Calculated properties

We ran DD-PBE0 on an interstitial O2 molecule in amorphous In-Ga-Zn oxide (In:Ga:Zn = 3:1:2) (remark: a learned potential made the glass; not checked against measurements, and a related check on crystals missed) and found that its standard deviation over sites beside voids of the effective correlation energy U is 0.54 eV.

We ran PBEsol ΔSCF on r²SCAN+rVV10 geometries on a surface Si atom (bonded to H and 3 Ge; level with the surface's top heavy atom) of Si<sub>0.5</sub>Ge<sub>0.5</sub>(100)(2×1) surface with one hydrogen atom bonded to each end of every dimer (remark: one random arrangement of the alloy) and found that its Si 2p3/2 BE (vs. E<sub>vac</sub>, one-point calibration to experiment) is 104.25 eV and its ΔE<sub>B</sub>(Si 2p3/2) relative to the substrate line is 0.17 eV.

We ran RPBE//r²SCAN+rVV10 on the reaction Cu* + CH3COOH(g) → Cu(CH3COO)* + 0.5 H2(g) at the added Cu atom (originally bonded to 3 Cu) on Cu(111) with an adatom (1.37 nm² cell) (remark: not checked against measurements) and found that its reaction energy of the ligand uptake step is -0.25 eV.

We ran rev-vdW-DF2//r²SCAN+rVV10 on the reaction SiH3(NiPr2) → SiH3* + NiPr2* (dissociative adsorption) on clean ruthenium (0001) surface (1.01 nm² supercell) (remark: not checked against measurements; other bonds change too) and found that its reaction energy with the separated reactants as the zero of energy, to the product is -2.63 eV.

We ran HSE06 on La–Al co-doped polar o-phase HfO<sub>2</sub> (Pca2_1) with La on 3.12% and Al on 3.12% of cation sites, compensated by vacancies on 1.56% of O sites (cell and ions relaxed to zero stress, single Hf<sub>30</sub>LaAlO<sub>63</sub> SQS cell) (remark: not checked against measurements) and found that its calculated VBM–CBM gap (counting any defect levels) is 5.2 eV.

We ran ωB97M-V/SMD//B3LYP-D4 on the H<sub>3</sub>PO<sub>4</sub>-assisted Si(NHSiH<sub>3</sub>)<sub>2</sub>(NH<sub>2</sub>)-NHSiH<sub>3</sub> + H2O reaction (aqueous Si–N cleavage, silicon nitride cluster model) (explicit solvation by 3 further H2O, 1 mol dm⁻³ etchant, by an associative mechanism) (remark: this method missed its lab check) and found that its G<sub>rel</sub> of the product complex (25 °C, reference: infinitely separated reactants) is -32.9 kJ/mol.

When the point defect v<sub>O</sub> in theta-Al<sub>2</sub>O<sub>3</sub> (lowest formation energy configuration for each q) is calculated with r²SCAN (remark: not checked against measurements), the lowest eigenvalue of the elastic dipole tensor in charge state 0 (positive for lattice expansion) is -5.8 eV, the intermediate principal elastic dipole component, charge 0 (sign convention: positive = expansive) is -1.2 eV and the P<sub>1</sub> in the 0 charge state (elastic dipole principal values ordered P<sub>1</sub> ≥ P<sub>2</sub> ≥ P<sub>3</sub>, positive for dilatation of the crystal) is -0.4 eV.

We ran ωB97M-V//r²SCAN+rVV10 on the reaction O-[C3H9Si]* + Ru(EtCp)2 → O-Ru(EtCp)* + [C3H9Si]EtCp (Ru(EtCp)2 = bis(ethylcyclopentadienyl)ruthenium) at a full inhibitor layer of (dimethylamino)trimethylsilane (bound by SiMe3(NMe2) + H* → SiC3H9* + C2H7N; 2.5 per nm²), less one molecule per cell, on amorphous HfO<sub>2</sub> with 6.7×10¹⁴ OH/cm² (surface cell area 1.19 nm²) (remark: not checked against measurements; one patch of a glass that a learned potential made) and found that its energy of the adsorbed products relative to the separated reactants is 3.11 eV and its ΔE, separated reactants → separated products is 3.67 eV.

When N on O's site in bixbyite In2O3 in Ia-3 (charge +3, spin 1, about C1 symmetry, nucleus: In with 5 O at 2.06 to 2.37 Å and 1 N at 2.32 Å, 2.32 Å from the atom with the most spin) is calculated with PBEsol on HSE06 geometries (remark: the isotropic part lacks core polarization), the isotropic hyperfine coupling constant a<sub>iso</sub> for ¹¹⁵In is -3.50 MHz and the b(¹¹⁵In) (A∥ = a + 2b) is 5.95 MHz.

When the point defect Ti<sub>i</sub> in Si (charge +2, spin 1, about C3v symmetry, nucleus: Si with 4 Si at 2.35 to 2.36 Å, 5.95 Å from the atom with the most spin, mean of 3 alike) is calculated with PBEsol on HSE06 geometries, the N↑ − N↓ in the atom's Voronoi cell is 0.004 electrons.

When an O atom (neighbours In at 2.03 Å (which has 5 O), In at 2.09 Å (6 O), In at 2.16 Å (4 O); 3.35 Å from the defect) at an O vacancy (charge 0; the missing O was bonded to 3 In and 1 Ga; nearest metals In at 1.7 Å, Ga at 1.8 Å, In at 2.4 Å, In at 2.6 Å and Zn at 3.3 Å) in underdense amorphous InGaZnO<sub>4</sub> of density 5.53 g/cm³ (1 eV smearing, energy calibration from the experimental ZnO peak position) is calculated with LAK with a full core hole on r²SCAN geometries (remark: not checked against measurements; a learned potential made the glass), the O K-edge XAS peak cross-section (1st of 3 peaks) is 1.17 Mb, the O K-edge absorption cross section at the 2nd of 3 peaks is 0.63 Mb and the oxygen K-edge X-ray absorption cross section at peak 3 of 3 is 0.54 Mb.

When the gas-phase dissociative ionization e⁻ + Ru(allyl)I(CO)2 → Ru(allyl)(CO)2⁺ + I + 2 e⁻ is calculated with r²SCAN-D4//ωB97X-D3(BJ) (remark: not checked against measurements), the thermochemical threshold at 0 K is 9.58 eV.

We ran transition-state theory on rev-vdW-DF2//r²SCAN+rVV10 on the reaction Ru(acac)2(CO)2 → Ru(acac)2(CO)* + CO (Ru(acac)2(CO)2 = bis(acetylacetonato)dicarbonylruthenium) at a full inhibitor layer of bis(dimethylamino)dimethylsilane (bound by SiMe2(NMe2)2 + H* → SiC4H12N* + C2H7N; 2.1 per nm²), less one molecule per cell, on amorphous SiO<sub>2</sub> with 4.1×10¹⁴ OH/cm² (A = 1.45 nm², P = 10 Pa) (remark: not checked against measurements; an unconfirmed saddle; one patch of a glass that a learned potential made; the reference layer relaxed to a lower form; the slab has a lower form; with estimated vibrations) and found that its log10 of the site-normalized net reaction rate in s⁻¹ at 150 °C, with competing channels neglected is -23.4, its log10 of the site-normalized net reaction rate in s⁻¹ at 250 °C, with competing channels neglected is -19.6 and its log10 of the site-normalized net reaction rate in s⁻¹ at 350 °C, with competing channels neglected is -17.1.

We ran r²SCAN on vacancy-assisted germanium migration in cubic Al1 Ru1 in Pm-3m (substitutional on the Al site, paired with an Al vacancy, chemical potentials limited by the elemental phases or spontaneous vacancy formation, competing compounds neglected) (remark: this method missed its lab check; a structure wasn't relaxed in its final electronic state; an upper bound; the vacancy wasn't relaxed in its final electronic state; diffusion in real samples may be far faster) and found that its E<sub>a</sub> for diffusion, equilibrium c<sub>v</sub>, Ru-rich is 5.57 eV and its E<sub>a</sub> for diffusion, equilibrium c<sub>v</sub>, Al-rich is 7.00 eV.

When a single Mo adatom on the W(110) surface is calculated with r²SCAN+rVV10 (remark: this method missed its lab check on barriers), the adatom migration barrier for hopping in the most favourable direction is 0.815 eV.

When the gas-phase dissociative electron attachment e⁻ + SiH(NiPr2) → SiH⁻ + NiPr2 is calculated with r²SCAN-D4//ωB97X-D3(BJ) (remark: not checked against measurements), the thermochemical threshold at 0 K is 2.33 eV.

When the reaction NH2* + CF3COOH → O2CCF3* + NH3 on a-Si<sub>3</sub>N<sub>4</sub> with 4.3 NH<sub>2</sub>/nm² and 4.3 NH/nm² (A = 1.16 nm², P = 10 Pa) is calculated with transition-state theory on r²SCAN+rVV10 (remark: this method missed its lab check on sticking probabilities; its edge-sharing tetrahedra may be unusually reactive; one patch of a glass that a learned potential made; the slab has a lower form), the activation energy for reaction out of the adsorbed state from the Arrhenius equation at 250 °C is 0.64 eV, the lg(A/s⁻¹) for the forward reaction of the adsorbed reactant, T = 250 °C is 12.6, the log10 of the first-order rate constant for reaction of the adsorbed species, in s⁻¹, at 250 °C is 6.4, the log10 of the back-reaction rate constant in s⁻¹ at 250 °C is 2.5 and the log10 of the reactive sticking coefficient at 250 °C is -2.5.

We ran optB88-vdW//rev-vdW-DF2 on dissociation of adsorbed HBr into Br* and H* on Mo(110) at a Br precoverage of 3.6 nm⁻² (supercell area of 1.12 nm²) (remark: the same calculation in rev-vdW-DF2 missed its lab check on clean surfaces' barriers; any barrier to entering the layer is left out; the saddle is mainly another motion than the bond's breaking) and found that its E<sub>TS</sub> relative to the gas-phase reactant is -0.51 eV.

When OH⁻ attack on Si(SiH<sub>3</sub>)<sub>2</sub>F-H (a cluster representing silicon) with Si–H cleavage in water (explicit solvation by 3 further H2O, 1 mol dm⁻³ etchant, by an associative mechanism) is calculated with LC-ωPBE-D3(BJ)/SMD//B3LYP-D4 (remark: this method missed its lab check; in ωB97M-V/SMD it lies below a neighboring minimum, so is no barrier from that side), the ΔG‡(TS1) relative to separated reactants (Si–O formation + 2 H transfers, 25 °C) is 32.9 kJ/mol.

When a Zn atom (bonded to 4 O at 1.95 to 2.06 Å) in amorphous In-Zn oxide (In:Zn = 1:3) (defect-free, quenched sample 2) is calculated with r²SCAN (remark: such values missed their lab check; a learned potential made the glass), the C_Q (e²qQ/h) of ⁶⁷Zn is 22.6 MHz and the quadrupole asymmetry parameter η is 0.74.

When an extra Be atom in amorphous Ta36Si14N50 (relaxed from the largest voids, mean over sites) is calculated with RPBE on r²SCAN geometries (remark: not checked against measurements; a learned potential made the glass; the glass settled further at some sites), the solution energy with respect to elemental bulk Be is -0.37 eV.

We ran rev-vdW-DF2 on a layer of Ir adatoms on Si-terminated IrSi (011) (axes b < a < c) (supercell area of 1.57 nm²) (remark: not checked against measurements; at best metastable in rev-vdW-DF2; lies above a mixture of thinner and denser layers in rev-vdW-DF2; may be far too high, as forms that rebuild the surface were set aside) and found that its mean energy of formation per adsorbate from Ir(s) at 15.3 per nm² is 0.57 eV.

When gaseous P(tBu) (name: (tert-butyl)phosphorus) is calculated with ωB97M-V//ωB97X-D3(BJ), the ΔE<sub>relax</sub> (cation, neutral geometry → rearranged cation geometry) is -1.47 eV and the anion relaxation energy (E<sub>relaxed</sub> − E<sub>neutral</sub> geometry) is -0.06 eV.

We ran CCSD(T)//ωB97X-D3(BJ) on the gas-phase electron-impact dissociative ionization e + IrO<sub>2</sub>Cl → IrO<sub>2</sub>⁺ + Cl + 2e (remark: not checked against measurements; some of this molecule's thresholds have a large triples correction) and found that its thermochemical threshold at 0 K is 13.77 eV.